{"compound": "GaN (wurtzite), Zn content 8.33% and Zr content 8.33% of cation sites", "system": "(0001) layer under equibiaxial strain of -2%, one Ga₄₀Zn₄Zr₄N₄₈ special quasi-random cell, domain-wall-free polarity inversion through the h-BN-like layered structure", "method": "r2SCAN", "remark": "the same calculation in r2SCAN+rVV10 missed its lab check; real films switch at far lower fields", "theoretical intrinsic coercivity from the steepest slope of the polarization-reversal path, forward [MV/cm]": 42.9, "intrinsic coercive field from max. dE/dP along the path, backward switching [MV/cm]": 42.0}
{"compound": "polar orthorhombic (Pca21) ZrO₂ with Zn on 3.12% of the cation sites and compensating vacancies on 1.56% of the O sites", "system": "(001) film, -2% biaxial strain, Zr₃₁ZnO₆₃ SQS cell, homogeneous polarization switching via Pbcm with O crossing the cation planes", "method": "r²SCAN+rVV10", "remark": "this method missed its lab check; real films switch at far lower fields", "theoretical intrinsic coercivity from the steepest slope of the polarization-reversal path, forward [MV/cm]": 13.5, "intrinsic coercive field from max. dE/dP along the path, backward switching [MV/cm]": 13.5}
{"compound": "polar orthorhombic (Pca21) HfO₂ with Sc on 6.25% of the cation sites and compensating vacancies on 1.56% of the O sites", "system": "(001) film, +3% biaxial strain, Hf₃₀Sc₂O₆₃ SQS cell, homogeneous polarization switching via Pbcm with O crossing the cation planes", "method": "r2SCAN", "remark": "the same calculation in r2SCAN+rVV10 missed its lab check; real films switch at far lower fields", "theoretical intrinsic coercivity from the steepest slope of the polarization-reversal path, forward [MV/cm]": 18.3, "intrinsic coercive field from max. dE/dP along the path, backward switching [MV/cm]": 18.1}
{"compound": "polar orthorhombic (Pca21) Hf0.5Zr0.5O2 with Sc on 6.25% of the cation sites and H on 3.12% of the anion sites", "system": "stress-free, one quasi-random Hf15Zr15Sc2O62H2 cell, uniform polarization reversal with oxygen crossing the cation planes, through Pbcm", "method": "r2SCAN", "remark": "the same calculation in r2SCAN+rVV10 missed its lab check; real films switch at far lower fields", "theoretical intrinsic coercivity from the steepest slope of the polarization-reversal path, forward [MV/cm]": 15.7, "intrinsic coercive field from max. dE/dP along the path, backward switching [MV/cm]": 15.6}
{"compound": "wurtzite GaN with Ca on 25% of the cation sites and Ge on 25% of the cation sites", "system": "stress-free, one quasi-random Ga24Ca12Ge12N48 cell, uniform polarization reversal through the layered hexagonal structure", "method": "LDA", "remark": "the same calculation in r2SCAN+rVV10 missed its lab check; real films switch at far lower fields", "theoretical intrinsic coercivity from the steepest slope of the polarization-reversal path, forward [MV/cm]": 33.2, "intrinsic coercive field from max. dE/dP along the path, backward switching [MV/cm]": 33.5}
{"compound": "polar orthorhombic (Pca21) Hf₀.₅Zr₀.₅O₂ with Y on 9.38% of the cation sites and V on 9.38% of the cation sites", "system": "unstressed, a single quasi-random Hf₁₃Zr₁₃Y₃V₃O₆₄ supercell, uniform P reversal in which polar and spacer layers trade places", "method": "r²SCAN+rVV10", "remark": "this method missed its lab check; the polar phase is strongly distorted; real films switch at far lower fields", "theoretical intrinsic coercivity from the steepest slope of the polarization-reversal path, forward [MV/cm]": 5.2, "intrinsic coercive field from max. dE/dP along the path, backward switching [MV/cm]": 6.4}
{"compound": "wurtzite ZnO with Se on 4.17% of the anion sites", "system": "stress-free, Zn48O46Se2 cell, uniform polarization reversal through the layered hexagonal structure", "method": "r2SCAN", "remark": "the same calculation in r2SCAN+rVV10 missed its lab check; real films switch at far lower fields", "theoretical intrinsic coercivity from the steepest slope of the polarization-reversal path, forward [MV/cm]": 22.9, "intrinsic coercive field from max. dE/dP along the path, backward switching [MV/cm]": 22.9}
{"compound": "polar orthorhombic (Pca21) Hf0.5Zr0.5O2 with Y on 12.5% of the cation sites and W on 6.25% of the cation sites", "system": "stress-free, one quasi-random Hf13Zr13Y4W2O64 cell, uniform polarization reversal with oxygen crossing the cation planes, through Pbcm", "method": "PBEsol", "remark": "the same calculation in r2SCAN+rVV10 missed its lab check; real films switch at far lower fields", "theoretical intrinsic coercivity from the steepest slope of the polarization-reversal path, forward [MV/cm]": 20.3, "intrinsic coercive field from max. dE/dP along the path, backward switching [MV/cm]": 20.2}
{"compound": "polar Pca2₁ phase of Hf₀.₅Zr₀.₅O₂ with 12.5 cat.% Ce", "system": "Hf₁₄Zr₁₄Ce₄O₆₄ SQS (one configuration), (111) film strained biaxially by +2%, collective polarization reversal, o-t-o path", "method": "r²SCAN+rVV10", "remark": "this method missed its lab check; real films switch at far lower fields", "theoretical intrinsic coercivity from the steepest slope of the polarization-reversal path, forward [MV/cm]": 8.2, "intrinsic coercive field from max. dE/dP along the path, backward switching [MV/cm]": 7.5}
{"compound": "AlN (wurtzite), Mg content 8.33% and Hf content 8.33% of cation sites", "system": "(0001) layer under equibiaxial strain of +2%, one Al₄₀Mg₄Hf₄N₄₈ special quasi-random cell, domain-wall-free polarity inversion through the h-BN-like layered structure", "method": "r2SCAN", "remark": "the same calculation in r2SCAN+rVV10 missed its lab check; real films switch at far lower fields", "theoretical intrinsic coercivity from the steepest slope of the polarization-reversal path, forward [MV/cm]": 21.2, "intrinsic coercive field from max. dE/dP along the path, backward switching [MV/cm]": 20.9}
{"compound": "Al/Cl co-substituted polar orthorhombic ZrO₂, Al at 3.12% of the cation sublattice and Cl at 1.56% of the anion sublattice", "system": "no applied stress, one quasirandom Zr₃₁AlO₆₃Cl supercell, single-domain homogeneous reversal by way of the T phase (P4_2/nmc)", "method": "r2SCAN", "remark": "the same calculation in r2SCAN+rVV10 missed its lab check; real films switch at far lower fields", "theoretical intrinsic coercivity from the steepest slope of the polarization-reversal path, forward [MV/cm]": 9.6, "intrinsic coercive field from max. dE/dP along the path, backward switching [MV/cm]": 3.6}
{"compound": "polar orthorhombic (Pca21) ZrO₂ with La on 6.25% of the cation sites and Nb on 6.25% of the cation sites", "system": "(001) film, +2% biaxial strain, Zr₂₈La₂Nb₂O₆₄ SQS cell, homogeneous polarization switching via Pbcm with O crossing the cation planes", "method": "r2SCAN", "remark": "the same calculation in r2SCAN+rVV10 missed its lab check; real films switch at far lower fields", "theoretical intrinsic coercivity from the steepest slope of the polarization-reversal path, forward [MV/cm]": 14.5, "intrinsic coercive field from max. dE/dP along the path, backward switching [MV/cm]": 14.1}
{"compound": "polar Pca2₁ phase of HfO₂ with 12.5 cat.% Ti", "system": "biaxially strained (+2%) (111) film, single Hf₂₈Ti₄O₆₄ SQS, coherent polarization reversal by exchange of the polar and nonpolar spacer layers", "method": "LDA", "remark": "the same calculation in r2SCAN+rVV10 missed its lab check; real films switch at far lower fields", "theoretical intrinsic coercivity from the steepest slope of the polarization-reversal path, forward [MV/cm]": 12.8, "intrinsic coercive field from max. dE/dP along the path, backward switching [MV/cm]": 12.5}
{"compound": "polar orthorhombic (Pca21) HfO2 with Gd on 6.25% of the cation sites and compensating vacancies on 1.56% of the O sites", "system": "(111) film at 0% biaxial strain, one quasi-random Hf30Gd2O63 cell, uniform polarization reversal with oxygen crossing the cation planes, through Pbcm", "method": "r²SCAN+rVV10", "remark": "this method missed its lab check; real films switch at far lower fields", "theoretical intrinsic coercivity from the steepest slope of the polarization-reversal path, forward [MV/cm]": 18.7, "intrinsic coercive field from max. dE/dP along the path, backward switching [MV/cm]": 18.1}
{"compound": "polar orthorhombic (Pca21) Hf₀.₅Zr₀.₅O₂ with Ba on 3.12% of the cation sites and compensating vacancies on 1.56% of the O sites", "system": "biaxially strained (+2%) (111) film, single Zr₁₆Hf₁₅BaO₆₃ SQS, coherent polarization reversal by exchange of the polar and nonpolar spacer layers", "method": "PBEsol", "remark": "the same calculation in r2SCAN+rVV10 missed its lab check; another path to the same state is lower; real films switch at far lower fields", "theoretical intrinsic coercivity from the steepest slope of the polarization-reversal path, forward [MV/cm]": 11.7, "intrinsic coercive field from max. dE/dP along the path, backward switching [MV/cm]": 11.5}
{"compound": "polar orthorhombic (Pca21) Hf₀.₅Zr₀.₅O₂ with Se on 6.25% of the anion sites", "system": "unstressed, a single quasi-random Hf₁₆Zr₁₆O₆₀Se₄ supercell, uniform P reversal in which polar and spacer layers trade places", "method": "PBEsol", "remark": "the same calculation in r2SCAN+rVV10 missed its lab check; real films switch at far lower fields", "theoretical intrinsic coercivity from the steepest slope of the polarization-reversal path, forward [MV/cm]": 17.9, "intrinsic coercive field from max. dE/dP along the path, backward switching [MV/cm]": 18.0}
{"compound": "GaN (wurtzite), Ca content 8.33% and Sn content 8.33% of cation sites", "system": "zero external stress, single Ga₄₀Ca₄Sn₄N₄₈ SQS cell, concerted ferroelectric switching via layered hexagonal geometry", "method": "PBEsol", "remark": "the same calculation in r2SCAN+rVV10 missed its lab check; real films switch at far lower fields", "theoretical intrinsic coercivity from the steepest slope of the polarization-reversal path, forward [MV/cm]": 34.2, "intrinsic coercive field from max. dE/dP along the path, backward switching [MV/cm]": 32.3}
{"compound": "cation-deficient wurtzite ZnO with 2.08% of cation sites vacant to compensate Al on 4.17% of cation sites", "system": "zero external stress, single Zn₄₅Al₂O₄₈ SQS cell, concerted ferroelectric switching via layered hexagonal geometry", "method": "r2SCAN", "remark": "the same calculation in r2SCAN+rVV10 missed its lab check; real films switch at far lower fields", "theoretical intrinsic coercivity from the steepest slope of the polarization-reversal path, forward [MV/cm]": 17.5, "intrinsic coercive field from max. dE/dP along the path, backward switching [MV/cm]": 18.6}
{"compound": "polar orthorhombic (space group No. 29) ZrO₂ with Ca on 3.12% of cation sites, compensating V_O on 1.56% and uncompensated V_O on 3.12% of O sites", "system": "no applied stress, one quasirandom Zr₃₁CaO₆₁ supercell, single-domain homogeneous reversal by way of the T phase (P4_2/nmc)", "method": "r²SCAN+rVV10", "remark": "this method missed its lab check; real films switch at far lower fields", "theoretical intrinsic coercivity from the steepest slope of the polarization-reversal path, forward [MV/cm]": 7.0, "intrinsic coercive field from max. dE/dP along the path, backward switching [MV/cm]": 5.0}
{"compound": "polar orthorhombic (Pca21) Hf₀.₂₅Zr₀.₇₅O₂ with Ca on 3.12% of the cation sites and compensating vacancies on 1.56% of the O sites", "system": "no applied stress, one quasirandom Zr₂₄Hf₇CaO₆₃ supercell, single-domain homogeneous reversal by way of the T phase (P4_2/nmc)", "method": "r²SCAN+rVV10", "remark": "this method missed its lab check; real films switch at far lower fields", "theoretical intrinsic coercivity from the steepest slope of the polarization-reversal path, forward [MV/cm]": 9.4, "intrinsic coercive field from max. dE/dP along the path, backward switching [MV/cm]": 7.0}
{"compound": "polar orthorhombic (Pca21) ZrO₂ with Ca on 3.12% of the cation sites and Nb on 6.25% of the cation sites", "system": "σ = 0, Zr₂₉Nb₂CaO₆₄ SQS (one configuration), homogeneous P reversal through Pbcm, O anions traversing the metal planes", "method": "PBEsol", "remark": "the same calculation in r2SCAN+rVV10 missed its lab check; real films switch at far lower fields", "theoretical intrinsic coercivity from the steepest slope of the polarization-reversal path, forward [MV/cm]": 14.7, "intrinsic coercive field from max. dE/dP along the path, backward switching [MV/cm]": 15.1}
{"compound": "oxygen-deficient ferroelectric o-phase Hf₀.₅Zr₀.₅O₂ (Pca2_1), uncompensated, O-site vacancy fraction 3.12%", "system": "(111) film, +2% biaxial strain, Hf₁₆Zr₁₆O₆₂ SQS cell, homogeneous polarization switching via Pbcm with O crossing the cation planes", "method": "r2SCAN", "remark": "the same calculation in r2SCAN+rVV10 missed its lab check; real films switch at far lower fields", "theoretical intrinsic coercivity from the steepest slope of the polarization-reversal path, forward [MV/cm]": 16.2, "intrinsic coercive field from max. dE/dP along the path, backward switching [MV/cm]": 16.4}
{"compound": "polar orthorhombic (Pca21) HfO2 with Tb on 12.5% of the cation sites and compensating vacancies on 3.12% of the O sites", "system": "stress-free, one quasi-random Hf28Tb4O62 cell, uniform polarization reversal with oxygen crossing the cation planes, through Pbcm", "method": "PBEsol", "remark": "the same calculation in r2SCAN+rVV10 missed its lab check; real films switch at far lower fields", "theoretical intrinsic coercivity from the steepest slope of the polarization-reversal path, forward [MV/cm]": 22.5, "intrinsic coercive field from max. dE/dP along the path, backward switching [MV/cm]": 29.2}
{"compound": "Y/H co-substituted polar orthorhombic ZrO₂, Y at 3.12% of the cation sublattice and H at 1.56% of the anion sublattice", "system": "σ = 0, Zr₃₁YO₆₃H SQS (one configuration), homogeneous P reversal through Pbcm, O anions traversing the metal planes", "method": "r2SCAN", "remark": "the same calculation in r2SCAN+rVV10 missed its lab check; real films switch at far lower fields", "theoretical intrinsic coercivity from the steepest slope of the polarization-reversal path, forward [MV/cm]": 14.3, "intrinsic coercive field from max. dE/dP along the path, backward switching [MV/cm]": 14.3}